We ran r2SCAN on W_Ti (10-fold site) in Ti₃Co₅ (Cmmm) (1 out of 12) (remark: doubtful) and found that its substitution energy is 1.10 eV.